Simulation summary

Calculations on Au2CuSn (space group R3m) with rev-vdW-DF2 yield a density of states within about 0.2 eV of the Fermi level of 0.348 states/eV per atom and a mean Fermi velocity of 9.519 10⁵ m/s.
Calculations on La4Ru4AlGa (space group C2) with PET-OMat-S (machine-learned potential) yield a volume of 22.2 Å³/atom.